Computed values

Task: estimate the harmonic transition-state theory on rev-vdW-DF2 result for cyclo[CCCH2CHCHCCHCH]* → cyclo[CCCH2CHCCCHCH]* + H* on Al/Ir-terminated IrAl(110) (remark: this method missed its lab check on barriers).
Answer: log10(k1/s⁻¹), forward step, T = 200 °C 3.1, log10(k1/s⁻¹), forward step, T = 300 °C 5.0, log10(k1/s⁻¹), forward step, T = 400 °C 6.3 and log10 of the reverse reaction rate per site in s⁻¹ at unit coverages and 300 °C 1.0

Q: What does HSE give for the F_{N} defect in alpha-GaN (charge +1, spin 1/2, about Cs symmetry, nucleus: F with 3 Ga at 2.05 to 2.07 Å, part of the defect, 2.67 Å from the atom with the most spin) (remark: this charge is never the stable one; in a test radical the isotropic part was over 25% off the all-electron value)?
A: The ¹⁹F isotropic hyperfine interaction A_iso is 1537 MHz and the ¹⁹F dipolar hyperfine coupling T (A∥ = A_iso + 2T) is 88.3 MHz.

Q: What does r2SCAN-D4//ωB97X-D3(BJ) give for the gas-phase dissociative ionization e⁻ + NiCpF → NiF + Cp⁺ + 2 e⁻ (remark: not checked against measurements; an electronic state is unsure)?
A: The thermochemical threshold Eth(0 K) is 12.10 eV.

Task: estimate the PBE0-D3(BJ)//ωB97X-D3(BJ) result for the gas-phase dissociative ionization e⁻ + SiCl(NMe2)3 → SiCl(NMe2)2 + NMe2⁺ + 2 e⁻ (remark: not checked against measurements; a ground state's spin is unsure; the ion is taken intact, though it has a lower isomer).
Answer: thermochemical threshold Eth(0 K) 12.66 eV

Task: estimate the r²SCAN result for an O atom (bonded to 3 In and 1 Zn; 2.92 Å from the defect) at an O vacancy (charge 0; the missing O was bonded to 2 In and 2 Zn; nearest metals Zn at 1.7 Å, In at 2.0 Å, Zn at 2.3 Å, In at 2.5 Å and In at 3.2 Å) in amorphous indium gallium zinc oxide with an atomic ratio of In:Ga:Zn = 3:1:2 (remark: such values missed their lab check; a learned potential made the glass; it may ionize in a larger cell).
Answer: ¹⁷O QCC (C_Q) -2.16 MHz and EFG asymmetry parameter η 0.69

Task: estimate the HSE06 at r2SCAN's lattice result for the C_{i}-F_{i} associate in diamond cubic Si (Fd-3m, No. 227) (charge 0, Cs symmetry, local vibrational mode: the 2nd highest of 3).
Answer: vibrational wavenumber in the harmonic approximation using a cell with 64 sites and a single k point 854 cm^-1

Q: What does rev-vdW-DF2 give for cyclo[CH2CH2CH2CHCHCH]* → chd* + H* on Ru(0001) (chd: 1,3-cyclohexadiene) (remark: this method missed its lab check)?
A: The intrinsic activation energy of the surface step, from the adsorbed reactant is 0.46 eV.

Task: estimate the transition-state theory on r2SCAN+rVV10 result for the reaction Si-N + HCl → Si-Cl + H-N of one molecule with one Si-N bond in amorphous SiOCN with 11% H (modelled as Si40O40N18C10H14) (at one 1.74 Å bond picked as typical, with the attacked Si bonded to 3 O and 1 N, and the leaving N to 1 H and 2 Si at angles of 107° and 139° to the bond) (remark: not checked against measurements; the glass is a bond-switching model; the attacked bond doesn't fully break; no tunnelling or back reaction).
Answer: decadic logarithm of the kinetic prefactor in s⁻¹ with the zero-point vibrational term at 25 °C 12.6, common logarithm of the rate constant in s⁻¹ at T = 400 °C, given a molecule neighboring the bond -2.4, log10 of the reaction rate per bond in s⁻¹ at 400 °C, in equilibrium with the gas at 1 bar -5.7, decadic logarithm of the kinetic prefactor in s⁻¹ with the zero-point vibrational term at 400 °C 12.1, common logarithm of the rate constant in s⁻¹ at T = 900 °C, given a molecule neighboring the bond 3.6 and log10 of the reaction rate per bond in s⁻¹ at 900 °C, in equilibrium with the gas at 1 bar -1.0

Q: What does DFT-LDA give for polar orthorhombic HfO2 containing Zr on 75% of the cation sites in a planar arrangement, adjacent cation planes normal to the a axis being filled in turn (stress-free, Zr24Hf8O64 cell, single domain, axis 1 the long one and 3 along the polarization as counted from fluorite) (remark: not checked against measurements)?
A: The e33 is -1.70 C/m2, the e31 is -1.23 C/m2, the e32 is -1.63 C/m2, the e15 is -0.18 C/m2 and the e24 is 0.75 C/m2.

Q: What does rev-vdW-DF2 give for CH3C/CoSi2(111) adlayer system with Si termination (1.12 nm² cell) (remark: not checked against measurements)?
A: The E_f per adsorbate at 0.9 nm⁻² (average, referenced to CH4(g) and H2(g)) is 2.39 eV.

Task: estimate the ωB97M-V/SMD//B3LYP-D4 result for the aqueous cleavage of the Ge-H bond of Ge(GeH3)2(OH)-H (a cluster model of germanium) by water (3 further explicit waters, in pure water, direct path with no adduct) (remark: this method missed its lab check; ωB97M-V's barriers for Ge and SiGe are far above those from measured etch rates).
Answer: effective activation Gibbs energy at 25 °C (maximum rise above the lowest preceding minimum, reactants included) 160.9 kJ mol⁻¹ and log10 of the pseudo-first-order Eyring rate constant per bond in s⁻¹ at 25 °C in pure water -15.4

Q: What does HSE06 at r2SCAN's lattice give for Cl on O's site next to N on O's site in monoclinic ZrO2 (P21/c) (charge +3, at a 3-fold site of O, C1 symmetry)?
A: The bond length r(N–O) in the defect centre is 1.366 angstrom.

Task: estimate the PBEsol with a finer k-mesh on r2SCAN+rVV10 geometries result for a short-circuited W(110)/Hf0.5Zr0.5O2(001)/W(110) capacitor with a polar Pca2_1 film (8 cation planes thick, ordered alloy, bcc W strained to fit the film, abrupt single-domain model, polarization counted from cubic fluorite, with Nb in place of all the outermost cations and 1/2 O added for each outermost cation at its top interface, polarized toward the top interface) (remark: the same calculation in HSE06 missed its lab check).
Answer: Schottky barrier for electrons ΦBn (P away from the contact) 1.34 eV, electron Schottky barrier height with polarization pointing toward the interface 1.29 eV, depth of the valence-band maximum below the electrode Fermi level (P away from the interface) 2.70 eV and hole barrier Φh at the interface with positive bound polarization charge 2.75 eV

Q: What does B2GP-PLYP-D3(BJ)//ωB97X-D3(BJ) give for the gas-phase ion-pair formation e⁻ + Ge(NMe2)2 → Ge(NMe2)⁺ + NMe2⁻ + e⁻ (remark: not checked against measurements)?
A: The thermochemical threshold Eth(0 K) is 8.86 eV.

Task: estimate the LAK result for interstitial carbon in a stack of amorphous Al2O3 sandwiched between Mo(110) electrodes (1.3 Å from the electrode's outer plane at interface 1, 8.9×10¹³ per cm²) (remark: one site in one model; unstable Bader basins).
Answer: ΔN_Bader of the electrode due to the defect (positive for electrons gained) -1.04 and Q_Bader(C) -2.14 e

Q: What does DFT-LDA give for antipolar orthorhombic (Pbca) HfO2 with La on 3.12% of the cation sites and Nb on 3.12% of the cation sites (stress-free, one quasi-random Hf30LaNbO64 cell) (remark: not checked against measurements)?
A: The ΔE relative to the polar Pca2_1 phase is -19.1 meV per formula unit.

Task: estimate the ωB97M-V/C-PCM//B3LYP-D4 with no outer waters and a literature proton hydration energy result for the aqueous [Co(C3H2O4)(H2O)4]⁺/[Co(C3H2O4)(H2O)4] redox couple (ligand, in any protonation state: malonate) (remark: the same calculation in ωB97M-V/SMD missed its lab check).
Answer: standard reduction potential vs. SHE 1.98 V

Q: What does GGA-PBEsol give for the band of the O-H stretch of hydrogen-bonded OH bonded to two Hf (one mode per cell) at the reacting site before the step OH* + aniline → NHPh* + H2O on hydroxylated m-HfO2(-111) surface (OH coverage: 2.3 nm⁻² terminal, 2.3 nm⁻² bridging) (1.3 nm² cell) (remark: not checked against measurements)?
A: The IR intensity per cell from the dynamic dipole normal to the surface is 47 km/mol.

Task: estimate the r²SCAN result for an O atom (neighbours Ga at 1.87 Å (which has 4 O), Ga at 1.88 Å (4 O), In at 2.15 Å (5 O); 1.97 Å from the defect) at an O vacancy (charge 0; the missing O was bonded to 3 In and 1 Ga; nearest metals In at 1.7 Å, In at 2.0 Å, Ga at 2.2 Å, In at 2.7 Å and Ga at 3.3 Å) in amorphous In-Ga-O with In:Ga = 2:1 (remark: not checked against measurements; a learned potential made the glass; includes a lasting rearrangement of the glass; with the core hole its sign may differ).
Answer: initial-state oxygen 1s core-electron binding energy minus its mean value in the film without defects 0.85 eV and O 1s BE shift (initial state only, same atom, defective minus pristine) 1.06 eV

Task: estimate the RPBE ΔSCF on r2SCAN+rVV10 geometries result for a C atom (in C2H6N; bonded to 3 H and N; one of 2 alike) of reacted Ta(NMe2)5 (split into C8H24N4Ta (on W) and C2H6N (on W)) on clean (110) surface of tungsten (coverage 0.88 per nm²) (remark: its lab check passed, but had no case like this; other products may be lower).
Answer: Fermi-referenced C 1s XPS binding energy calibrated to a single measured peak 285.60 eV

Task: estimate the GGA-PBEsol result for pseudomorphic copper on gold (111) (remark: the same calculation in r2SCAN+rVV10 missed its lab check on wetting).
Answer: formation energy per atom of monolayer 1 relative to the unstrained bulk metal (negative = wetting) 0.48 eV, per-atom energy of added monolayer 2 with the unstrained bulk metal as zero 0.17 eV, per-atom energy of added monolayer 3 with the unstrained bulk metal as zero 0.24 eV, formation energy of the first monolayer per unit area, from the bulk metal and the bare substrate 1.07 J m⁻², energy released per atom on forming the first monolayer from free gas-phase atoms (positive if exothermic) 3.59 eV and energy per atom to bury the first monolayer beneath the top substrate layer -0.51 eV

Q: What does harmonic transition-state theory on RPBE//rev-vdW-DF2 give for the reaction ScCl* + H* → Sc* + HCl* on Al/Sc-terminated Al3Sc(111) (remark: no saddle, and the path may rise further)?
A: The 200 °C forward rate constant per site at unit coverages, log10(k/s⁻¹) is -13.8, the 300 °C forward rate constant per site at unit coverages, log10(k/s⁻¹) is -8.6, the 400 °C forward rate constant per site at unit coverages, log10(k/s⁻¹) is -5.0 and the log10 of the reverse reaction rate per site in s⁻¹ at unit coverages and 300 °C is 13.1.

Q: What does HISS + transition-state theory with r2SCAN prefactors give for hydrogen interstitial (H_i) in amorphous Ga2O3 (180-atom sample no. 1) (remark: a learned potential made the glass; the activation energy is too high, to judge by measurements)?
A: The trap-limited defect diffusivity at 100 °C as log10(D in cm²/s), EF at the CBM, trapping in charge state -1 is -27.8, the trap-limited defect diffusivity at 200 °C as log10(D in cm²/s), EF at the CBM, trapping in charge state -1 is -22.1, the trap-limited defect diffusivity at 300 °C as log10(D in cm²/s), EF at the CBM, trapping in charge state -1 is -18.4 and the trap-limited defect diffusivity at 400 °C as log10(D in cm²/s), EF at the CBM, trapping in charge state -1 is -15.7.

Task: estimate the r2SCAN+rVV10 result for a free-standing (0001) film of 6 cation layers cut from wurtzite (P63mc) ZnO (2×2 cell, with 2 × (NH2⁻ added on the positive face and H⁺ added on the negative face) per 36 Å² cell) (remark: not checked against measurements).
Answer: surface stress σs parallel to the 6.46 Å side of the cell (+ tensile, − compressive) 2.09 N/m, surface stress ⊥ 6.46 Å cell edge (+ tensile, − compressive) 0.09 N/m and magnitude of the surface shear stress along the 6.46 Å cell edge 0.01 N/m

Task: estimate the harmonic transition-state theory on r2SCAN+rVV10//rev-vdW-DF2 result for cleavage of oxygen from surface-bound CH3C(O)CHC(CH2)O, with CH3C(O)CHCCH2 and O both staying adsorbed, on NiSi2(111) terminated by silicon (remark: the same calculation in rev-vdW-DF2 missed its lab check on barriers; the surface itself rearranges).
Answer: log10(k1/s⁻¹), forward step, T = 200 °C 5.1, log10(k1/s⁻¹), forward step, T = 300 °C 6.4, log10(k1/s⁻¹), forward step, T = 400 °C 7.3 and log10 of the reverse reaction rate per site in s⁻¹ at unit coverages and 300 °C 6.0

Q: What does r2SCAN+rVV10 give for the reaction N-H* + Hf(OtBu)4 → N-Hf(OtBu)3* + tBuOH (Hf(OtBu)4 = tetrakis(tert-butoxo)hafnium) on a-Si3N4 with an areal density of 4.3 per nm² for NH2 and 4.3 per nm² for NH (2.33 nm² cell) (remark: one patch of a glass that a learned potential made; the slab has a lower form)?
A: The Bader charge of the reacting N atom at the transition state is -1.74 e, the Bader charge of the reacting H atom at the transition state is 0.54 e, the Bader charge of the reacting Hf atom at the transition state is 2.68 e and the Bader charge of the reacting O atom at the transition state is -1.22 e.

Q: What does transition-state theory on RPBE//r2SCAN+rVV10 give for the etch step *OH + *OH → *O + H2O(g) (H2O forming from OH and a neighbouring OH; once the site has reacted with 2 HCl) on clean (0001)-oriented α-Al2O3 slab (1.37 nm² cell) (remark: not checked against measurements; the initial surface may have a lower form; the products lie above the transition state)?
A: The log10 of the rate coefficient for barrier crossing in s⁻¹ at 25 °C is -5.3, the log10 of the rate coefficient for barrier crossing in s⁻¹ at 250 °C is 2.9 and the log10 of the rate coefficient for barrier crossing in s⁻¹ at 600 °C is 7.2.

Q: What does PBE0-D3(BJ)//ωB97X-D3(BJ) give for the gas-phase dissociation SH(OiPr) → SH + OiPr (remark: not checked against measurements)?
A: The D_0 is 2.49 eV.

Q: What does rev-vdW-DF2//r2SCAN+rVV10 give for AlMe3 adsorbed on bare bixbyite In2O3(111) (coverage 0.56 per nm², intact) (remark: not checked against measurements; at best metastable, as a reacted form is lower in r2SCAN+rVV10)?
A: The adsorption energy with respect to half a free trimethylaluminum dimer is -1.59 eV.

Q: What does rev-vdW-DF2 give for the reaction Mo(C6H6)* → Mo(cyclo[CCHCHCHCHCH])* + H* on Mo(110) (remark: this method puts whole depositions too far uphill)?
A: The reaction energy with each species adsorbed separately is -0.38 eV.

Q: What does B2GP-PLYP-D3(BJ)//ωB97X-D3(BJ) give for gaseous OCH3 (name: methoxy radical) (remark: not checked against measurements)?
A: The first vertical ionization energy is 10.83 eV, the first adiabatic ionization energy (cation relaxes to a rearranged structure) is 7.17 eV, the EA (vertical) is 1.32 eV and the VDE of the anion is 1.65 eV.

Task: estimate the DLPNO-CCSD(T)/CBS//B3LYP-D4 plus ωB97M-V/SMD solvation with no outer waters and a literature proton hydration energy result for H⁺ release from C7H5NO4 forming C7H4NO4⁻ in aqueous medium (ligand, in any protonation state: dipicolinate) (remark: the same calculation in ωB97M-V/SMD missed its lab check; the method's mean absolute error on like measurements is 3.2 log units).
Answer: ionisation constant pKa at 25 °C 3.5